{"formula": "Sn₆Au₃NiPd₂", "sg": "C2/m", "case": "(1 1 0) face, 8.1 Å film", "xc": "PBEsol", "work function Φ [eV]": 4.46}
{"formula": "SnGeSi", "sg": "I4̄m2", "xc": "HSE06", "computed widest band gap in the vicinity of the Fermi level [eV]": 0.749, "computed HOMO-LUMO gap [eV]": 0.749}
{"formula": "Ga₃In₂P₄Sb", "sg": "Cm", "case": "silicon-on-phosphorus substitution (site 4 of 4), 1 in 12", "xc": "HSE06", "computed widest band gap in the vicinity of the Fermi level [eV]": 0.612, "computed HOMO-LUMO gap [eV]": 0.000}
{"formula": "FeMo₄Ta₅", "sg": "P4/mmm", "case": "neutral molybdenum-site vacancy (14-fold site), 40-atom cell, from the pure elements", "xc": "SevenNet-0 (machine-learned potential)", "E_f [eV]": 2.40}
{"formula": "TaHfS₂Se₂", "sg": "Cm", "case": "nanosheet, 1 layer", "xc": "rVV10", "E_form [eV/atom]": -1.08}
{"formula": "spinel titanium disulfide", "case": "selenium-on-sulfur substitution, 3.12% Se", "xc": "r2SCAN", "lattice constant a [Å]": 9.822, "mean dopant-site bond length (CN = 3) [Å]": 2.556, "relative change in volume per atom [%]": 0.279}
{"formula": "CaPtAl", "sg": "P-62m", "case": "(10-10) surface, 17.8 Å film", "xc": "vdW-DF-C09", "remark": "doubtful: it includes the strain energy of another functional's geometry", "surface energy per unit area [J/m²]": 1.40}
{"formula": "GeP (germanium phosphide)", "sg": "R3m", "case": "nanosheet, 2 layers", "xc": "r2SCAN+D3(BJ)", "remark": "doubtful", "VBM depth below vacuum [eV]": 5.38}
{"formula": "Ir₂Mo", "sg": "I4₁/amd", "case": "(0 0 1) face, 17.3 Å film", "xc": "HLE17", "near-Fermi-level density of states (DOS, window half-width ≈ 0.2 eV) [states/eV per atom]": 0.858}
{"formula": "SnPb₂SSe₂", "sg": "Imm2", "xc": "N12", "remark": "doubtful: it includes the strain energy of another functional's geometry", "E_form [eV/atom]": -0.42}
{"formula": "α-iron disilicide", "case": "rhenium-on-iron substitution, 1 in 8", "xc": "BEEF-vdW", "substitution energy [eV]": 0.93}
{"formula": "MoTe₂ (molybdenum ditelluride)", "case": "aluminum-on-molybdenum substitution in a sheet, 6.25% Al", "xc": "r2SCAN", "net spin magnetic moment per cell [μB]": 3, "largest local magnetic moment (spin contribution) [μB]": 0.497}
{"formula": "Zn₂Ca₂Sr", "sg": "C2/m", "case": "barium-on-strontium substitution, 1 in 5", "xc": "SOGGA", "remark": "doubtful: it includes the strain energy of another functional's geometry", "substitution energy [eV]": 0.07}
{"formula": "GaNi₂Sc₃", "sg": "P4/mmm", "case": "(1 1 0) face, 11.2 Å film", "xc": "HISS", "computed energy gap [eV]": 0.00}
{"formula": "SnGeSi₂Se₈", "sg": "C2", "xc": "PBEsol", "computed widest band gap in the vicinity of the Fermi level [eV]": 1.388, "computed HOMO-LUMO gap [eV]": 1.388}
{"formula": "RhPt2Zn", "sg": "Cmmm", "case": "neutral Pt vacancy, 32-atom cell", "xc": "HSE06", "near-Fermi-level density of states (DOS, window half-width ≈ 0.4 eV) [states/eV per atom]": 0.575}
{"formula": "SbSeS", "sg": "Cm", "xc": "PET-OMat-S+D3(BJ) (machine-learned potential)", "V/N [Å³/atom]": 24.5}
{"formula": "GaAlP2", "sg": "R-3m", "case": "(11-20) surface, 5.8 Å film", "xc": "LDA", "VBM depth below vacuum [eV]": 5.10}
{"formula": "AuAsTe", "sg": "Pnma", "case": "(0 1 0) face, 9.0 Å film", "xc": "HSE06", "remark": "doubtful: this k-mesh is coarse for a metal", "VBM depth below vacuum [eV]": 4.99}
{"formula": "Al₃N₂As", "sg": "I4̄m2", "case": "selenium-on-arsenic substitution, under -0.75% of biaxial strain in the (001) plane (on the ordered crystal's own axes), 20% Se", "xc": "LDA", "near-Fermi-level density of states (DOS, window half-width ≈ 0.4 eV) [states/eV per atom]": 0.115}
{"formula": "SnNbZr", "sg": "I4/mmm", "xc": "rMS-RPBEl", "near-Fermi-level density of states (DOS, window half-width ≈ 0.2 eV) [states/eV per atom]": 0.557}
{"formula": "AlFeMgO₄", "sg": "Imma", "xc": "PBEsol+SOC", "largest local magnetic moment (spin contribution) [μB]": 3.914, "largest magnitude of the atomic orbital moment μ_L [μB]": 0.018}
{"formula": "Bi₃Se₃O", "sg": "P6₃/m", "case": "neutral selenium-site vacancy, 28-atom cell, from the pure elements", "xc": "r2SCAN+SOC", "remark": "doubtful: it includes the strain energy of another functional's geometry", "E_f [eV]": 1.40}
{"formula": "Zn₃SbI₃", "sg": "Pm", "case": "neutral zinc antisite on the antimony site, 28-atom cell", "xc": "HLE16", "largest local magnetic moment (spin contribution) [μB]": 0.105}
{"formula": "TlCrVI6", "sg": "P312", "case": "(11-20) surface, 7.1 Å film", "xc": "HISS", "remark": "doubtful: it includes the strain energy of another functional's geometry", "surface energy per unit area [J/m²]": 0.17}
{"formula": "Bi₃Sn₃Cu₅Au", "sg": "P3m1", "xc": "r2SCAN", "lattice constant a [Å]": 4.299, "lattice constant c [Å]": 15.55}
{"formula": "NiPd₂Te₂", "sg": "Ibam", "xc": "PBEsol", "near-Fermi-level density of states (DOS, window half-width ≈ 0.2 eV) [states/eV per atom]": 0.570}
{"formula": "RbLiCl2", "sg": "P4/nmm", "case": "neutral Cl interstitial, 32-atom cell", "xc": "PBEsol", "net spin magnetic moment per cell [μB]": 1, "largest local magnetic moment (spin contribution) [μB]": 0.467}
{"formula": "IrUSi₃", "sg": "I4mm", "case": "(1 0 0) face, 8.2 Å film", "xc": "r2SCAN", "near-Fermi-level density of states (DOS, window half-width ≈ 0.2 eV) [states/eV per atom]": 0.587, "spin polarization around the Fermi energy [%]": 43.36, "largest local magnetic moment (spin contribution) [μB]": 2.480}
{"formula": "Cr3Si-type PtNb₃", "case": "rhodium-on-platinum substitution, 1 in 8", "xc": "PBEsol", "near-Fermi-level density of states (DOS, window half-width ≈ 0.4 eV) [states/eV per atom]": 1.081}
{"formula": "TaNb3N4", "sg": "Pmm2", "case": "V substituting for Nb (site 2 of 3), 8.33% V", "xc": "r2SCAN", "near-Fermi-level density of states (DOS, window half-width ≈ 0.4 eV) [states/eV per atom]": 0.195}
{"formula": "Al₃Ir", "sg": "P6₃/mmc", "case": "molybdenum-on-iridium substitution, 12.5% Mo", "xc": "r2SCAN", "near-Fermi-level density of states (DOS, window half-width ≈ 0.4 eV) [states/eV per atom]": 0.151}